Q: What does LAK give for NiAs-type ZrTe?
A: The formation enthalpy is -0.8 eV/atom.

Task: estimate the r2SCAN+D3(BJ) result for B1 MgO.
Answer: formation enthalpy -3.0 eV/atom
Experiment gives MgO (Fm-3m) a formation enthalpy of -601.7 kJ/mol (NaCl type, 298 K).

Task: estimate the PET-MAD-S 1.6 (machine-learned potential) result for ordered Sc$_{0.4}$In$_{0.4}$Al$_{0.1}$Ga$_{0.1}$N in Pm.
Answer: formation enthalpy -1.0 eV/atom

Q: What does MS2 give for GaP in R$\bar{3}$m?
A: The formation enthalpy is -0.3 eV/atom.
Experimentally, GaP (sphalerite, F-43m) has a formation enthalpy of -24.4 kcal/mol (298 K, dissociation pressure).